the reactant complex of the gas-phase oxidative addition Mo(CH2CHCH2)Cp(CO) + HCl → MoH(CH2CHCH2)CpCl(CO) (multiplicity = 1) was studied in PBE0-D3(BJ)//ωB97X-D3(BJ) (remark: not checked against measurements), where its relative enthalpy at 298 K (vs. separated reactants) equals -54.9 kJ/mol.
the reactant-side complex (gas-phase ligand exchange, AlH(CH$_3$)$_2$ + Zn(C$_2$H$_5$)$_2$ → AlH(C$_2$H$_5$)(CH$_3$) + Zn(C$_2$H$_5$)(CH$_3$)) (multiplicity = 1) was studied in r2SCAN-D4//ωB97X-D3(BJ) (remark: not checked against measurements), where its relative enthalpy at 298 K (vs. separated reactants) equals -97.0 kJ/mol.
the reactant complex of the gas-phase ligand exchange Ni(CH2CHCH2)Cp + Zn(C2H5)2 → Ni(C2H5)Cp + Zn(CH2CHCH2)(C2H5) (multiplicity = 1) was studied in r2SCAN-D4//ωB97X-D3(BJ) (remark: not checked against measurements), where its relative enthalpy at 298 K (vs. separated reactants) equals -25.1 kJ/mol.
the MoO$_2$Cl···SiH$_3$Cl product complex formed by gas-phase abstraction from MoO$_2$Cl$_2$ by SiH$_3$ (spin doublet) was studied in ωB97M-V//ωB97X-D3(BJ) (remark: not checked against measurements), where its relative enthalpy at 298 K (vs. separated reactants) equals -118.1 kJ/mol.
the reactant complex of the gas-phase ligand exchange Si(CH3)3(N(CH3)2) + SiH2Cl2 → SiCl(CH3)3 + SiH2ClN(CH3)2 (multiplicity = 1) was studied in PW6B95-D3(BJ)//ωB97X-D3(BJ) (remark: not checked against measurements), where its relative enthalpy at 298 K (vs. separated reactants) equals -23.2 kJ/mol.
Within r2SCAN-D4//ωB97X-D3(BJ), the product complex of the gas-phase protolysis Rh(Me-amd)(CO)2 + HI → RhI(CO)2 + HMe-amd (singlet; HMe-amd: N,N'-dimethylacetamidine, Me-amd: N,N'-dimethylacetamidinate) (remark: not checked against measurements) is found to have a relative enthalpy at 298 K (vs. separated reactants) of -160.1 kJ/mol.
an intermediate in the insertion RhH(CO)$_4$(g) + SiH$_2$(g) → Rh(SiH$_3$)(CO)$_4$(g) (singlet, both breaking and forming bonds present) was studied in PBE0-D3(BJ)//ωB97X-D3(BJ) (remark: not checked against measurements), where its relative enthalpy at 298 K (vs. separated reactants) equals -86.1 kJ/mol.
Within PW6B95-D3(BJ)//ωB97X-D3(BJ), a ligand-exchange intermediate for MoO$_2$I$_2$(g) + BH$_3$(g) → MoH(O)$_2$I(g) + BH$_2$I(g) (singlet, whose only reacting bonds are the old Mo-I and the new Mo-H, off the path) (remark: not checked against measurements) is found to have a relative enthalpy at 298 K (vs. separated reactants) of -112.0 kJ/mol.
the reactant complex of the gas-phase ligand exchange TaBr5 + AlI3 → TaBr4I + AlBrI2 (singlet) was studied in PBE0-D3(BJ)//ωB97X-D3(BJ) (remark: not checked against measurements), where its relative enthalpy at 298 K (vs. separated reactants) equals -52.9 kJ/mol.
the gas-phase complex formed between AlCl₃ and HN(CH₃)₂ before protolysis releases HCl and leaves Al(N(CH₃)₂)Cl₂ (singlet state) was studied in ωB97M-V//ωB97X-D3(BJ) (remark: not checked against measurements), where its relative enthalpy at 298 K (vs. separated reactants) equals -181.6 kJ/mol.
the product complex that precedes separation into MoO(CH$_3$)F$_3$ and SiF(OSiH$_3$)$_3$ in the vapor-phase MoOF$_4$ + Si(CH$_3$)(OSiH$_3$)$_3$ reaction (singlet; second reactant: a molecular model of a methyl; surface modeled: a low-k organosilicate) was studied in PW6B95-D3(BJ)//ωB97X-D3(BJ) (remark: not checked against measurements), where its relative enthalpy at 298 K (vs. separated reactants) equals -70.7 kJ/mol.
Within r2SCAN-D4//ωB97X-D3(BJ), the reactant complex of the gas-phase ligand exchange AlF3 + AlH(CH3)2 → AlHF2 + Al(CH3)2F (singlet) (remark: not checked against measurements) is found to have a relative enthalpy at 298 K (vs. separated reactants) of -167.1 kJ/mol.
Within PW6B95-D3(BJ)//ωB97X-D3(BJ), the product complex of the gas-phase reaction Si(CH3)3(NHSi(CH3)3) + HOSiH2OSiH2OH → Si(CH3)3(OSiH2OSiH2OH) + Si(CH3)3(NH2) (singlet; path: proton relay through the neighboring OH; second reactant: a molecular model of a pair of neighbouring silanols; surface modeled: silica) (remark: not checked against measurements) is found to have a relative enthalpy at 298 K (vs. separated reactants) of -101.0 kJ/mol.
Within PBE0-D3(BJ)//ωB97X-D3(BJ), the InHCl$_2$···SiH$_3$SiH$_2$Cl product complex formed by gas-phase ligand exchange between InCl$_3$ and Si$_2$H$_6$ (multiplicity = 1) (remark: not checked against measurements) is found to have a relative enthalpy at 298 K (vs. separated reactants) of -39.2 kJ/mol.
Within PW6B95-D3(BJ)//ωB97X-D3(BJ), a ligand-exchange intermediate for ScCl$_3$(g) + SiH$_2$Cl$_2$(g) → ScHCl$_2$(g) + SiHCl$_3$(g) (singlet, both breaking and forming bonds present) (remark: not checked against measurements) is found to have a relative enthalpy at 298 K (vs. separated reactants) of 37.7 kJ/mol.
the reactant complex of the gas-phase abstraction Ru(C6H6)(chd) + CH3 → Ru(cyclo[CH2CHCHCHCHCH])(C6H6) + CH4 (doublet; chd: 1,3-cyclohexadiene) was studied in PW6B95-D3(BJ)//ωB97X-D3(BJ) (remark: not checked against measurements), where its relative enthalpy at 298 K (vs. separated reactants) equals -4.8 kJ/mol.
Within ωB97M-V//ωB97X-D3(BJ), the product complex (PC) for GaF$_3$ + HCl → GaClF$_2$ + HF (protolysis, gas phase) (multiplicity = 1) (remark: not checked against measurements) is found to have a relative enthalpy at 298 K (vs. separated reactants) of -84.5 kJ/mol.
Within PBE0-D3(BJ)//ωB97X-D3(BJ), the reactant complex of the gas-phase oxidative addition Mo(CH2CHCH2)Cp(CO) + Si2H6 → Mo(CH2CHCH2)(SiH3)2Cp(CO) (multiplicity = 1) (remark: not checked against measurements) is found to have a relative enthalpy at 298 K (vs. separated reactants) of -136.1 kJ/mol.
the reactant complex of the gas-phase ligand exchange Rh(MeCp)(chd) + AlH3 → RhH(chd) + AlH2(MeCp) (singlet; chd: 1,3-cyclohexadiene) was studied in PBE0-D3(BJ)//ωB97X-D3(BJ) (remark: not checked against measurements), where its relative enthalpy at 298 K (vs. separated reactants) equals -53.7 kJ/mol.
Within ωB97M-V//ωB97X-D3(BJ), the reactant complex of the gas-phase reaction Zr(N(CH3)2)4 + cyclo[OSiH2OSiH2] → Zr(OSiH2OSiH2N(CH3)2)(N(CH3)2)3 (singlet; second reactant: a molecular model of a siloxane ring of two Si; surface modeled: silica) (remark: not checked against measurements) is found to have a relative enthalpy at 298 K (vs. separated reactants) of -74.5 kJ/mol.
Within ωB97M-V//ωB97X-D3(BJ), an intermediate of the gas-phase silylation Mo(CH2CHCH2)Cp(CO)2 + Si2H6 → Mo(SiH3)Cp(CO)2 + SiH3CH2CHCH2 (singlet, whose only reacting bonds are the old Mo-C and the new Mo-Si, off the path) (remark: not checked against measurements) is found to have a relative enthalpy at 298 K (vs. separated reactants) of 59.4 kJ/mol.
an intermediate of the gas-phase reaction Zr(N(CH3)2)4 + cyclo[NHSiH2NHSiH2] → Zr(NHSiH2NHSiH2N(CH3)2)(N(CH3)2)3 (singlet, with both the old and the new bonds; second reactant: a molecular model of a silazane ring of two Si; surface modeled: silicon nitride) was studied in r2SCAN-D4//ωB97X-D3(BJ) (remark: not checked against measurements; a structure keeps a stray imaginary mode), where its relative enthalpy at 298 K (vs. separated reactants) equals -69.3 kJ/mol.
Within r2SCAN-D4//ωB97X-D3(BJ), the product complex that precedes separation into CH$_3$OH and Si(OH)(OSiH$_3$)$_3$ in the vapor-phase H$_2$O + Si(OCH$_3$)(OSiH$_3$)$_3$ reaction (singlet; second reactant: a molecular model of a methoxy group; surface modeled: silica) (remark: not checked against measurements) is found to have a relative enthalpy at 298 K (vs. separated reactants) of -25.7 kJ/mol.
Within PBE0-D3(BJ)//ωB97X-D3(BJ), the entrance-channel complex of the gas-phase Pt(CH$_3$)$_2$(CO) + NH$_3$ → PtH(CH$_3$)$_2$(NH$_2$)(CO) oxidative addition (multiplicity = 1) (remark: not checked against measurements) is found to have a relative enthalpy at 298 K (vs. separated reactants) of -110.5 kJ/mol.
Within PBE0-D3(BJ)//ωB97X-D3(BJ), the post-reactive complex in the gas-phase abstraction reaction of H atoms with WF$_6$ to give WF$_5$ and HF (spin doublet) (remark: not checked against measurements; strong spin-orbit coupling is left out) is found to have a relative enthalpy at 298 K (vs. separated reactants) of -101.6 kJ/mol.
the RhH(CH$_2$CHCH$_2$)$_2$···Si(CH$_2$CHCH$_2$)(CH$_3$)$_3$ product complex formed by gas-phase ligand exchange between Rh(CH$_2$CHCH$_2$)$_3$ and SiH(CH$_3$)$_3$ (multiplicity = 1) was studied in PBE0-D3(BJ)//ωB97X-D3(BJ) (remark: not checked against measurements), where its relative enthalpy at 298 K (vs. separated reactants) equals -28.1 kJ/mol.
Within r2SCAN-D4//ωB97X-D3(BJ), the Zn(C$_2$H$_5$)Cl···Al(C$_2$H$_5$)$_2$Cl product complex formed by gas-phase ligand exchange between ZnCl$_2$ and Al(C$_2$H$_5$)$_3$ (multiplicity = 1) (remark: not checked against measurements) is found to have a relative enthalpy at 298 K (vs. separated reactants) of -167.6 kJ/mol.
Within PW6B95-D3(BJ)//ωB97X-D3(BJ), the reactant complex of the gas-phase reaction Al(CH3CH(CH3)O)(CH3)2 + HOSiH2OSiH2OH → Al(OSiH2OSiH2OH)(CH3CH(CH3)O)(CH3) + CH4 (singlet; second reactant: a molecular model of a pair of neighbouring silanols; surface modeled: silica) (remark: not checked against measurements) is found to have a relative enthalpy at 298 K (vs. separated reactants) of -124.0 kJ/mol.
the reactant-side complex (gas-phase ligand exchange, GaF$_3$ + Si$_2$H$_6$ → GaHF$_2$ + SiH$_3$SiH$_2$F) (multiplicity = 1) was studied in ωB97M-V//ωB97X-D3(BJ) (remark: not checked against measurements), where its relative enthalpy at 298 K (vs. separated reactants) equals -38.5 kJ/mol.
Within PBE0-D3(BJ)//ωB97X-D3(BJ), a ligand-exchange intermediate for IrF$_6$(g) + SiH$_2$I$_2$(g) → IrF$_5$I(g) + SiH$_2$FI(g) (quartet, whose only reacting bonds are the old Ir-F and the new Si-F) (remark: not checked against measurements; strong spin-orbit coupling is left out) is found to have a relative enthalpy at 298 K (vs. separated reactants) of -65.4 kJ/mol.
the reactant complex of the gas-phase insertion IrH(CO)4 + SiH2 → Ir(SiH3)(CO)4 (singlet) was studied in PBE0-D3(BJ)//ωB97X-D3(BJ) (remark: not checked against measurements), where its relative enthalpy at 298 K (vs. separated reactants) equals -70.3 kJ/mol.
Within PBE0-D3(BJ)//ωB97X-D3(BJ), an intermediate of the gas-phase ligand exchange Ir(acac)(CO)2 + SiCl4 → IrCl(CO)2 + SiCl3OC(CH3)(CHC(CH3)(O)) (singlet, with both the old and the new bonds; acac: acetylacetonate) (remark: not checked against measurements) is found to have a relative enthalpy at 298 K (vs. separated reactants) of 47.0 kJ/mol.